DFT results

MACE-MPA-0 (machine-learned potential) predicts that monoclinic MoReS4 in #6 (remark: doubtful: it includes the strain energy of another functional's geometry) has a formation energy of -0.60 eV/atom.